Computed values

Task: estimate the PBEsol result for a (110) slab of cubic Li3Cd (Fm-3m) (13.9 Å thick film).
Answer: average distance from each atom to its closest neighbor 2.795 Å, distance between the top and bottom atomic planes of the slab 11.99 Å and minimum interatomic distance 2.768 Å

Task: estimate the r2SCAN result for a (100) slab of monoclinic Ru4Cu3Al3 (C2/m) (21.8 Å thick film).
Answer: average distance from each atom to its closest neighbor 2.507 Å, distance between the top and bottom atomic planes of the slab 20.34 Å and minimum interatomic distance 2.439 Å

Q: What does PBE give for a (001) slab of bcc elemental iron (Im-3m) (17.0 Å thick film)?
A: The average distance from each atom to its closest neighbor is 2.457 Å, the distance between the top and bottom atomic planes of the slab is 15.69 Å and the minimum interatomic distance is 2.448 Å.

Task: estimate the PBE result for a (111) slab of body-centered cubic elemental tantalum (22.0 Å thick film).
Answer: average distance from each atom to its closest neighbor 2.806 Å, distance between the top and bottom atomic planes of the slab 20.47 Å and minimum interatomic distance 2.630 Å

Q: What does PBE give for the (0001) surface of beta-Si3N4 (P63/m) (5.9 Å film)?
A: The average distance from each atom to its closest neighbor is 1.669 Å, the distance between the top and bottom atomic planes of the slab is 4.855 Å and the minimum interatomic distance is 1.616 Å.

Task: estimate the LDA result for a nanosheet of Ta3CrTe7Se.
Answer: average distance from each atom to its closest neighbor 2.615 Å, distance between the outermost atomic planes 3.978 Å, a 3.520 Å, b lattice parameter 11.96 Å, mean bond length at the Se site for 3-fold coordination 2.448 Å and mean bond length at the Te site for 3-fold coordination 2.751 Å

Q: What does PBEsol give for a (010) slab of orthorhombic TaWSi4 (Cmmm) (4.0 Å thick film)?
A: The average distance from each atom to its closest neighbor is 2.500 Å, the distance between the top and bottom atomic planes of the slab is 2.454 Å and the minimum interatomic distance is 2.454 Å.

Q: What does PBEsol give for a (11-20) slab of trigonal PbSiGe2 (P3m1) (8.3 Å thick film)?
A: The average distance from each atom to its closest neighbor is 2.469 Å, the distance between the top and bottom atomic planes of the slab is 7.029 Å and the minimum interatomic distance is 2.352 Å.

Q: What does PBEsol give for a (11-20) slab of rhombohedral Sn2SeTe (R-3m) (8.7 Å thick film)?
A: The average distance from each atom to its closest neighbor is 2.823 Å, the distance between the top and bottom atomic planes of the slab is 6.643 Å and the minimum interatomic distance is 2.772 Å.

Q: What does PBEsol give for a (0001) slab of β-tritin tetranitride (P63/m) (6.9 Å thick film) (remark: doubtful: the cells may differ in a second way, such as a distortion that only some of them made, so their differences needn't come from the stated change)?
A: The average distance from each atom to its closest neighbor is 2.063 Å, the distance between the top and bottom atomic planes of the slab is 7.353 Å and the minimum interatomic distance is 2.047 Å.

Q: What does PBEsol give for a (110) slab of orthorhombic WMoSi4 (Cmme) (7.8 Å thick film)?
A: The average distance from each atom to its closest neighbor is 2.463 Å, the distance between the top and bottom atomic planes of the slab is 7.289 Å and the minimum interatomic distance is 2.359 Å.

Task: estimate the r2SCAN result for a (010) slab of monoclinic GeCSi6 (Cm) (3.7 Å thick film).
Answer: average distance from each atom to its closest neighbor 2.046 Å, distance between the top and bottom atomic planes of the slab 3.074 Å and minimum interatomic distance 1.770 Å

Task: estimate the PBE result for a (100) slab of monoclinic NbW2Si6 (C2/m) (12.0 Å thick film).
Answer: average distance from each atom to its closest neighbor 2.579 Å, distance between the top and bottom atomic planes of the slab 10.42 Å and minimum interatomic distance 2.514 Å

Q: What does PBE give for a (11-20) slab of rhombohedral GaAl4Sb5 (R3m) (4.4 Å thick film)?
A: The average distance from each atom to its closest neighbor is 2.644 Å, the distance between the top and bottom atomic planes of the slab is 2.789 Å and the minimum interatomic distance is 2.642 Å.

Q: What does PBE+D3(BJ) give for a nanosheet of rhombohedral InSbSeTe2 (R3m) (number of layers: 1)?
A: The average distance from each atom to its closest neighbor is 2.930 Å, the distance between the outermost atomic planes is 6.816 Å and the a is 4.173 Å.

Task: estimate the PBE result for a (001) slab of monoclinic Ru2Ir (C2/m) (18.7 Å thick film).
Answer: average distance from each atom to its closest neighbor 2.630 Å, distance between the top and bottom atomic planes of the slab 16.80 Å and minimum interatomic distance 2.596 Å